Computed values

We ran GGA-PBEsol on a neutral Y-on-Sc antisite (site 1 of 2) in Sc2YAlO6 (Cm) (30-atom cell, from the pure elements) and found that its energy of formation is 0.5 eV.
We ran GGA-PBE on a neutral vacant O site (Va_O) (site 6 of 6) in WReO6 (Cmmm) (24-atom supercell, referenced to the pure elements) (remark: doubtful: it includes the strain energy of another functional's geometry) and found that its energy of formation is 3.8 eV.
We ran PET-OMat-S (machine-learned potential) on a neutral K-on-In antisite in KInSn (F-43m) (24-atom cell, from the pure elements) and found that its energy of formation is 1.2 eV.
We ran PBE+D3(BJ) on a neutral vacant Se site (Va_Se) in HfSSe (P3m1) (referenced to the elemental phases, 27 atoms per supercell, biaxial ε∥ = +1.5% in (0001)) and found that its energy of formation is 3.5 eV.
We ran r2SCAN meta-GGA on a neutral vacant O site (Va_O) (site 4 of 6) in Mg3CdZn4O8 (Pm) (32-atom supercell, referenced to the pure elements) (remark: doubtful: it includes the strain energy of another functional's geometry) and found that its energy of formation is 4.2 eV.
We ran PBEsol+D3(BJ) on a neutral Ge-on-Si antisite (site 1 of 2) in GeSi3O8 (Cmmm) (24-atom cell, from the pure elements) (remark: doubtful: it includes the strain energy of another functional's geometry) and found that its energy of formation is 2.9 eV.
We ran GGA-PBEsol on a neutral N interstitial (N_i) in nickel nitride (P6322) (24-atom simulation cell, Ni-rich chemical potentials) and found that its energy of formation is 1.8 eV.
When a neutral vacant Ti site (Va_Ti) in HfTiSi4 (Amm2) (30-atom supercell, referenced to the pure elements) is calculated with PET-MAD-S 1.6 (machine-learned potential), the energy of formation is 3.2 eV.
We ran MACE-MPA-0 (machine-learned potential) on a neutral Hf-on-Ti antisite (site 2 of 3) in HfTi6N7 (P-1) (28-atom cell, from the pure elements) and found that its energy of formation is 0.1 eV.
When a neutral vacant Pb site (Va_Pb) in H4Pb2CuO4Cl2 (P4mm) (26-atom supercell, referenced to the pure elements) is calculated with SevenNet-0 (machine-learned potential), the energy of formation is 3.8 eV.
We ran SCAN on a neutral Li interstitial in AlGaMgO4 (R3m) (28-atom cell, from the pure elements) (remark: doubtful: it includes the strain energy of another functional's geometry) and found that its energy of formation is 1.5 eV.
When a neutral Ge-on-Si antisite defect (Ge_Si) in GeSiCSn (R3m) ((0001) biaxial strain ε = -2% (indexed on the ordered crystal's axes), 28 atoms per cell, elemental reference states) is calculated with PET-MAD-S 1.6 (machine-learned potential), the energy of formation is 0.4 eV.